| Crystal | Symmetry | Case | Method | Remark | Result |
|---|---|---|---|---|---|
| VCr₃Si₄ | #146 | ε_biax = +2.4% in the (0001) plane, all other strains zero | DFT (r2SCAN) | - | density of electronic states g(E) within roughly 0.2 eV on either side of the Fermi level 0.868 states/eV per atom |
| CSi₃ | #115 | - | DFT (r2SCAN) | doubtful | density of electronic states g(E) within roughly 0.2 eV on either side of the Fermi level 0.077 states/eV per atom |
| VW₃ | #65 | under biaxial strain of +0.5% in the (001) plane | DFT-PBEsol | - | density of electronic states g(E) within roughly 0.2 eV on either side of the Fermi level 0.478 states/eV per atom; E(ε) − E(0) 1.102 meV/atom; mean in-plane stress (negative in compression) 2.287 GPa |
| AuO₂F₆ | #2 | under biaxial strain of +3% in the (001) plane | rev-vdW-DF2 | doubtful: the average over energy may be far from the value at the Fermi level itself, and can even change the other way | density of electronic states g(E) within roughly 0.2 eV on either side of the Fermi level 1.037 states/eV per atom |